{"formula": "BaAuTl3", "sg": "I4mm", "xc": "r2SCAN+rVV10", "D_calc [g/cc]": 10.67, "energy relative to the most stable decomposition products [meV per atom]": 7, "energy of cohesion [eV per atom]": 3.02, "electronic density of states at the Fermi level N(EF) [per eV per atom]": 0.49}
{"formula": "ZrAg2Cl6", "sg": "P-31m", "xc": "r2SCAN+rVV10", "D_calc [g/cc]": 4.02, "energy relative to the most stable decomposition products [meV per atom]": -4, "energy of cohesion [eV per atom]": 3.75}
{"formula": "AlSb (aluminium antimonide)", "xc": "HSE06", "calculated direct band gap [eV]": 2.24, "expt.": "smallest direct gap 2.22 eV (300 K)"}
{"formula": "ReAlBi2O8", "sg": "Pm", "xc": "r²SCAN", "ε∞": 3.55, "min. optical phonon freq. (Γ point) [1/cm]": 35, "maximum phonon frequency ω_max at Γ (with NAC) [1/cm]": 998}
{"formula": "Ba3Hf3Ge2S11", "sg": "P-1", "xc": "r2SCAN+rVV10", "ΔEf [eV per atom]": -1.7}
{"formula": "SrNaP", "sg": "P-62m", "xc": "r²SCAN", "electronic dielectric permittivity εel (r2SCAN meta-GGA)": 6.72}
{"formula": "PbCsClF2", "sg": "Cm", "xc": "r2SCAN+rVV10", "ΔEf [eV per atom]": -2.4}
{"formula": "Zn3Se2Br2", "sg": "P-4m2", "xc": "r2SCAN+rVV10", "net magnetization [μ_B/atom]": 0.0}